First-principles data

[r²SCAN+rVV10] Mo(110)-(2×1) with 0.5 ML of O in threefold hollow sites, N atom (bonded to 5 Mo of the surface) of reacted NF3 (split into N (on Mo) and 3 × F (on Mo)), coverage 0.89 per nm² (remark: other products may be lower): shortest N(adsorbate)–Mo(surface) bond length = 1.92 Å, maximum bond length r_max(N–Mo_surf) = 2.44 Å, height along the surface normal, measured from the adsorbate-free slab's topmost heavy atom = -1.1 Å